DFT results

With optB86b-vdW+U, we obtain for MgZnSSe (space group R3m) (biaxial ε$_{∥}$ = -2.4%, (10$\bar{1}$0) plane) a volume of 22.1 Å³/atom.
Calculations on ZrTa$_{2}$C (space group Cmmm) (biaxial ε$_{∥}$ = +2%, (001) plane) with optPBE-vdW (remark: without LO-TO splitting) yield a highest zone-center phonon frequency of 712 cm-1.
With DFT (PBEsol), we obtain for B$_{4}$AsP$_{3}$ (space group Cm) a hole mass (harmonic mean over directions) of 0.350 m_e, a shear modulus (Hill average) of 154.2 GPa, a Young's modulus (Hill average) of 351.3 GPa, a highest zone-centre vibration of the computed cell of 785.0 cm⁻¹, an energy of mixing from BP and BAs in the P63mc structure of 12.25 meV/atom and a Poisson's ratio (Hill average) of 0.140.
With DFT (PBEsol), we obtain for SrCaPI (space group R3m) a long-wavelength refractive index (mean over directions) of 2.471.
Calculations on GaB$_{2}$P$_{3}$ (space group P3m1) with DFT (r2SCAN) yield a hole mass (harmonic mean over directions) of 0.278 m_e.
With DFT (r2SCAN), we obtain for ZrGeO4 (space group I41/a) a lattice constant a of 4.873 Å, a lattice constant c of 10.59 Å, a density of 6.017 g/cm³ and a mean distance to the nearest neighbour of 1.833 Å. As measured, ZrGeO4 (I41/a) has a = 4.87, c = 10.57 Å (scheelite type).
Calculations on K2CdTe2 (space group Ibam) with DFT (r2SCAN) yield a static dielectric constant of 8.7.
Calculations on α-aluminum fluoride with DFT (r2SCAN) yield a formation energy of -3.83 eV/atom. Measurements on AlF3 (R-3c) find a formation enthalpy of -1504.1 kJ/mol (hexagonal, 298 K).